DFT results

Compound; Space group; System; Method; Remark; Electron band mass [m₀]
rhombohedral AlO6Sc3; #146; -; PBE; doubtful; 2.62
trigonal S4SnZr; #164; -; PBE+D3(BJ); -; 0.49
W2Se3Te; -; sheet, +3.2% biaxial strain in its plane; LDA; -; 0.27
tetragonal HfO2PbS; #123; -; rev-vdW-DF2; -; 0.18